Simulation summary

Q: What does PBEsol give for zirconium niobium carbide (Zr₃Nb₂C₅) [I4/mmm] (at 5 GPa)?
A: The density of states within about 0.2 eV of the Fermi level is 0.298 states/eV per atom.

Q: What does PBE+D3(BJ) give for TaMoSe4 [P-6m2]?
A: The lowest optical phonon at the zone centre (negative if imaginary) is 27.69 cm⁻¹.

Q: What does HSE06@PBE give for Li₂TaSbO₆ [R3] (at 3 GPa)?
A: The calculated smallest direct gap is 5.238 eV.

Q: What does revPBE give for L12 Pd₃Fe [Pm3̄m]?
A: The volume is 15.1 Å³ per atom.

Task: estimate the GW (G0W0 from PBE) result for Al₃As₂Sb [I4̄m2] (+1.5% uniaxial strain along [001]).
Answer: calculated band gap 1.71 eV

Task: estimate the PBE result for PbZn2Se3 [Immm].
Answer: density of states within about 0.2 eV of the Fermi level 0.151 states/eV per atom

Task: estimate the PBE result for a two-dimensional (2D) nanosheet of Mo₂SeS₃ (+1.6% biaxial strain in its plane).
Answer: calculated smallest direct gap 1.450 eV

Task: estimate the PBEsol result for MoNbAg₂Al₄ intermetallic [Pmm2] (-2.4% biaxial strain in the (100) plane, other dimensions held).
Answer: mean distance to the nearest neighbour 2.705 Å, shortest distance from Ag to its first shell of neighbours 2.692 Å and longest distance from Ag to its first shell of neighbours 2.869 Å

Q: What does PBEsol give for Pb₅C₄Ge [P3m1]?
A: The energy of formation is 1.31 eV per atom.

Q: What does PBE give for GaAl₄PAs₄ [R3m] (remark: without LO-TO splitting)?
A: The top optical phonon is 424 cm⁻¹.

Q: What does PW91 give for L12 MnPt₃ [Pm3̄m] (remark: doubtful)?
A: The density of states within about 0.2 eV of the Fermi level is 0.790 states/eV per atom and the mean Fermi velocity is 3.952 10⁵ m/s.

Task: estimate the SCAN result for Cr₂CN [P6̄m2] (-1.5% uniaxial strain along [0001]).
Answer: density of states within about 0.2 eV of the Fermi level 0.461 states/eV per atom

Task: estimate the GFN1-xTB (tight binding) result for GeSi2N4 [Cc] (-3% uniaxial strain along [001]).
Answer: volume 10.7 Å³ per atom

Q: What does MACE-MPA-0 (machine-learned potential) give for MgAl₂ intermetallic [Fd3̄m] (+0.75% biaxial strain in the (001) plane)?
A: The energy relative to the unstrained cell is 0.489 meV/atom and the mean in-plane stress, positive in tension is 0.553 GPa.

Q: What does LDA give for titanium tin sulfide (TiSnS₄) [C2/m] (remark: doubtful)?
A: The density of states within about 0.2 eV of the Fermi level is 0.204 states/eV per atom.

Task: estimate the PBE result for lanthanum yttrium lutetium oxide (LaYLu₂O₆) [R32] (at 8 GPa).
Answer: mean electron mass 0.55 electron masses

Q: What does LDA give for HfGeSi₄N₈ [R3m] (-3% biaxial strain in the (10-10) plane, other dimensions held)?
A: The mean electron mass is 0.40 electron masses.

Task: estimate the rVV10 result for GaAl5N5As [P3m1].
Answer: volume 13.1 Å³ per atom

Task: estimate the r2SCAN result for hafnium titanium zirconium oxide (HfTiZr₂O₈) [I4̄2m] (+0.75% uniaxial strain along [001]).
Answer: hole mass (harmonic mean over directions) 1.668 m_e, energy relative to the unstrained cell 0.479 meV/atom and uniaxial stress, positive in tension 2.200 GPa

Task: estimate the rSCAN result for a two-dimensional (2D) nanosheet of BiSbSe₂Te.
Answer: electron affinity 4.66 eV

Q: What does PBE give for zirconium tantalum germanide (ZrTaGe₂) [Pmmm]?
A: The volume is 18.1 Å³ per atom.

Q: What does PET-OMAD-S (machine-learned potential) give for gallium aluminum antimonide (GaAlSb₂) [P3m1] (remark: without LO-TO splitting)?
A: The top optical phonon is 310 cm⁻¹.

Task: estimate the PBE result for Y2Mn5Fe6Co6 [R-3m].
Answer: net moment 0.87 μB per atom

Q: What does PBEsol give for YScAuGa intermetallic [P4̄3m] (at 3 GPa)?
A: The lattice constant a is 6.825 Å, the density is 8.368 g/cm³, the mean distance to the nearest neighbour is 2.918 Å, the shortest distance from Y to its first shell of neighbours is 2.906 Å, the longest distance from Y to its first shell of neighbours is 3.005 Å and the change in volume is -3.037 %.

Q: What does MS2 give for GeSSe [P3m1] (remark: doubtful: the gap is so narrow that the bands may be inverted)?
A: The hole mass (harmonic mean over directions) is 0.526 m_e.

Task: estimate the PET-MAD-S 1.6 (machine-learned potential) result for Cs₂IBr [P4/mmm] (remark: without LO-TO splitting).
Answer: top optical phonon 82 cm⁻¹

Task: estimate the PBE+D3(BJ) result for Ga₃AsSb₂ [Imm2] (+2.4% biaxial strain in the (001) plane).
Answer: volume 27.9 Å³ per atom

Q: What does GFN1-xTB (tight binding) give for tungsten platinum sulfide (WPtS₄) [P6̄m2] (+2% biaxial strain in the (0001) plane)?
A: The volume is 17.2 Å³ per atom.

Q: What does rVV10 give for Ga₄TeSeS₂ [P3m1] (+1.5% biaxial strain in the (0001) plane, other dimensions held)?
A: The lowest optical phonon at the zone centre (negative if imaginary) is 19.09 cm⁻¹.

Task: estimate the LDA result for B2 RuNb [Pm3̄m].
Answer: density 10.59 g/cm³, mean distance to the nearest neighbour 2.703 Å, lattice constant a 3.121 Å and mean distance from the Nb site to its 8 nearest neighbours 2.703 Å
As measured, RuNb (Pm-3m) has a = 3.176 Å (β austenite, B2, high-temperature phase).

Q: What does PBE give for NaBiS2 [Fdd2]?
A: The volume is 24.6 Å³ per atom.

Q: What does PBE+D3 give for alpha-stannous oxide [P4/nmm] (+2.4% biaxial strain in the (001) plane) (remark: without LO-TO splitting)?
A: The top optical phonon is 411 cm⁻¹.